ordered Cs₀.₅K₁.₅S₀.₅Se₀.₅ (space group R3m) by RPA@r2SCAN => mixing energy relative to Cs₄SSe and K₄SSe in the R3̄m structure 20.31 meV atom⁻¹